Computed values

rev-vdW-DF2 gives the reaction SiCl3OH* → SiCl3* + OH* on Si-terminated hexagonal MoSi2(10-11) (remark: this method missed its lab check) an activation barrier from the adsorbed reactant of 0.65 eV and an energy of the transition state relative to the gas-phase reactant of 0.10 eV.
rev-vdW-DF2 predicts that CH$_3$C(CH$_2$)CH$_3$ adsorbed on the Al-terminated Al$_3$Ti(110) surface (remark: this method missed its lab check) has an adsorption energy (negative if bound) of -0.53 eV and a formation energy (against CH4(g) and H2(g)) of 2.77 eV.
PBE0-D4//rev-vdW-DF2 gives solid Zn(C11H22N2OPS)2 (C11H22N2OPS has SMILES CC(C)P([S-])(=NC(=O)N1CCCC1)C(C)C) (molecular crystal, space group P-1, 2 formula units per primitive cell) (remark: the same calculation in rev-vdW-DF2 missed its lab check on differences between like compounds) a static sublimation energy (no vibrations) of 175.3 kJ/mol, a sublimation enthalpy at 298 K of 170.7 kJ/mol and a D4 dispersion part of the static sublimation energy of 202.3 kJ/mol.
r2SCAN+rVV10 gives the ligand transfer F* + Hhfac → hfac* + HF, which hands hfac to a top Hf atom (originally bonded to 5 F and 1 O) on amorphous HfO$_2$ film surface carrying 6.7 fluorine atoms per nm² (1.19 nm² cell) (remark: one patch of a glass that a learned potential made; the surface is metastable, as it has a lower form) a Bader charge of the reacting Hf atom at the transition state of 2.83 e, a Bader charge of the reacting F atom at the transition state of -0.74 e and a Bader charge of the reacting H atom at the transition state of 0.74 e.
r2SCAN+rVV10 predicts that H2O adsorbed on GaAs(100)-(2×2), ending in As-S pairs (coverage 0.78 per nm², intact) has a deformation energy of the surface of 0.01 eV, a deformation energy of the adsorbate of 0.01 eV, an interaction energy of the deformed adsorbate and surface of -0.47 eV, a nonlocal dispersion term of the adsorption energy of -0.11 eV, a zero-point energy change on adsorption of 0.05 eV and a highest harmonic wavenumber of the adsorbate of 3846 cm-1.
DFT (r2SCAN) gives an In atom (with a share of the trapped electrons; neighbours O at 2.11, 2.12 and 2.13 Å; nearest metal In at 2.68 Å; 2.64 Å from the defect) at an O vacancy holding one H (charge -1; as H on metal; the missing O was bonded to 1 In, 1 Ga and 1 Zn; nearest metals Ga at 1.8 Å, Zn at 1.9 Å, In at 2.6 Å, Ga at 2.8 Å and Ga at 3.4 Å) in InGaZnO$_4$ (amorphous, low density, 5.53 g/cm³) (remark: a learned potential made the glass; metals trap two of the electrons, and in HSE06 such forms are almost never as stable as charge +1) a gain of s electrons in the atom's sphere (relative to the same atom without the defect) of 0.18.
rev-vdW-DF2 predicts that the reaction Al(C2H5)2(EtCp)* → Al(C2H5)2* + (EtCp)* on Al/Ni-terminated NiAl(110) (remark: this method missed its lab check; only an estimate, as no saddle converged) has an energy of the transition state relative to the gas-phase reactant of -1.03 eV.
DFT (r2SCAN) predicts that F_i defect in amorphous In-Ga-Zn oxide, cation ratio In:Ga:Zn = 3:1:1 (charge -1, as a fluoride ion, with F bonded to Ga at 1.95 Å, Zn at 2.12 Å, In at 2.25 Å) (remark: a learned potential made the glass) has a highest harmonic wavenumber of the defect's atoms, with the host held of 427 cm-1 and a Bader charge of that F of -0.80 e.
PBE0-D3(BJ)//ωB97X-D3(BJ) gives the gas-phase proton-transfer reaction WCl$_6$ + HI → WCl$_5$I + HCl (remark: the same calculation in ωB97M-V missed its lab check on activation energies) an activation enthalpy at 298 K (from separated reactants, singlet path) of 115.5 kJ/mol.
r2SCAN ΔSCF on r2SCAN+rVV10 geometries gives a C atom (in C6H7; bonded to 3 C, and to Ti of the surface) of reacted Pt(MeCp)Me3 (split into C3H9Pt (on Si and Ti) and C6H7 (on Ti)) on bare C54-TiSi2(001) (coverage 0.64 per nm²) (remark: its lab check passed, but had no case like this; the thin slab distorts; the surface is metastable, as it has a lower form; other products may be lower) a core-level C 1s binding energy (from the Fermi level, calibrated to one measured line) of 284.68 eV.
harmonic transition-state theory on rev-vdW-DF2 gives the elementary step SiH$_3$SiH$_2$* + * → SiH$_3$* + SiH$_2$* on Si-terminated NbSi$_2$(10-12) (remark: this method missed its lab check on barriers; the surface itself rearranges; the barrier may be far too high, as the path may not begin at the reactant's lowest pose) a log10 of the forward rate constant in s⁻¹ (200 °C) of 4.1, a log10 of the forward rate constant in s⁻¹ (300 °C) of 5.8, a log10 of the forward rate constant in s⁻¹ (400 °C) of 6.9 and a log10 of the backward rate constant in s⁻¹ (300 °C, per site at unit coverages) of 2.9.
HSE06 ΔSCF on r2SCAN geometries predicts that the complex formed by a substitutional indium impurity at the zinc site and a substitutional tin impurity at the zinc site (In$_{\mathrm{Zn}}$–Sn$_{\mathrm{Zn}}$) in zinc oxide (charge +1, atom: Sn with 4 O at 2.06 to 2.20 Å, part of the defect) (remark: such values missed their lab check, which had only other elements) has a core-level Sn 3d binding-energy shift (relative to Sn on Zn's site at charge +2) of -2.14 eV.
scalar-relativistic r2SCAN gives an isolated pair of neutral Li and Sc atoms (lowest electronic state found, head-on collision, by centre-of-mass energy) (remark: not checked against measurements) a distance of closest approach (at 1 eV) of 1.764 Å, a distance of closest approach (at 3 eV) of 1.484 Å, a distance of closest approach (at 10 eV) of 1.173 Å, a distance of closest approach (at 30 eV) of 0.919 Å, a distance of closest approach (at 100 eV) of 0.634 Å and a distance of closest approach (at 300 eV) of 0.419 Å.
LAK on r2SCAN geometries predicts that an O atom (bonded to 3 Ga at 1.82 to 2.20 Å) in non-crystalline Ga$_2$O$_3$ (defect-free, quenched sample 4) (remark: such values missed their lab check; a learned potential made the glass) has a quadrupole coupling C_Q of ¹⁷O of 5.35 MHz.
PBEsol + defect scattering theory predicts that interstitial S in Ir (space group Fm-3m) (remark: spin-orbit coupling would change it) has a residual resistivity in the dilute limit of 4.91 μΩ cm per at.%.
ωB97M-V//ωB97X-D3(BJ) gives the gas-phase ion-pair formation e⁻ + MeOCH2CH2OMe → CH3OCH2CH2O⁺ (as loosely held pieces) + CH3⁻ + e⁻ (parent molecule: 1,2-dimethoxyethane) (remark: not checked against measurements) a thermochemical threshold energy at 0 K of 9.10 eV.
harmonic transition-state theory on r2SCAN+rVV10//rev-vdW-DF2 predicts that the reaction Ni(EtCp)2* → Ni(cyclo[C(CHCH3)CHCHCHCH])(EtCp)* + H* on Si-terminated NiSi2(111) (remark: the same calculation in rev-vdW-DF2 missed its lab check on barriers) has a log10 of the forward rate constant in s⁻¹ (200 °C) of 7.5, a log10 of the forward rate constant in s⁻¹ (300 °C) of 8.5, a log10 of the forward rate constant in s⁻¹ (400 °C) of 9.2, a log10 of the backward rate constant in s⁻¹ (300 °C, per site at unit coverages) of 4.1 and a log10 of the reaction probability per collision from the gas (300 °C) of -0.1.
ωB97X-D3(BJ) gives gaseous SiH2(CO) (name: carbonyldihydridosilicon) a Hirshfeld charge on the Si atom of 0.04 e, a Hirshfeld charge on each H atom of -0.07 e and a Hirshfeld charge on the carbonyl ligand of 0.10 e.
CCSD(T)-corrected RPA+rSE//r2SCAN+rVV10 predicts that AlMe3 adsorbed on Si(111), with one Cl on each top Si atom (coverage 0.87 per nm², intact) (remark: not checked against measurements; counts from the monomer, though the vapour can be largely dimers; at best metastable, as a reacted form is lower in r2SCAN+rVV10) has an adsorption energy (negative if bound) of -0.36 eV.
rev-vdW-DF2 gives a pseudomorphically strained Ag thin film on an adsorbate-free cubic TaN(100) substrate (remark: the same calculation in r2SCAN+rVV10 missed its lab check on wetting; a soft, vacancy-free slab, unlike the real crystal; the slab's layers can slide, which moves energies by 0.2 eV) an energy per atom to add monolayer 3 from the unstrained bulk metal of -0.02 eV.
ωB97M-V//ωB97X-D3(BJ) gives the gas-phase dissociative electron attachment e⁻ + CF3Cl → CF2Cl⁻ + F (remark: not checked against measurements) a thermochemical threshold energy at 0 K of 3.21 eV.
harmonic transition-state theory on RPBE//rev-vdW-DF2 predicts that the bond scission of adsorbed CH$_2$NHC that gives CHNHC* and H* on nickel (111) has a log10 of the forward rate constant in s⁻¹ (200 °C) of 5.6, a log10 of the forward rate constant in s⁻¹ (300 °C) of 6.9, a log10 of the forward rate constant in s⁻¹ (400 °C) of 7.9 and a log10 of the backward rate constant in s⁻¹ (300 °C, per site at unit coverages) of 7.8.
ωB97M-V//r2SCAN+rVV10 gives the reaction LaBr* + 2 F* → La vacancy + LaF2Br(g) at a top La atom (originally bonded to 9 F) on (0001)-oriented LaF$_3$ surface (1.33 nm² cell) (remark: not checked against measurements) a desorption energy of the etch product of 6.71 eV.
hybrid DFT (HSE06) gives AlTa$_2$C MAX phase (space group P6$_3$/mmc, hexagonal) (r2SCAN structure) a ballistic conductance per area (across the (0001) plane) of 0.236 ×10¹⁵ S/m², a ballistic conductance per area (across the (10-10) plane) of 0.637 ×10¹⁵ S/m², a ballistic conductance per area (across the (11-20) plane) of 0.654 ×10¹⁵ S/m² and a ballistic conductance per area (across the (10-11) plane) of 0.629 ×10¹⁵ S/m².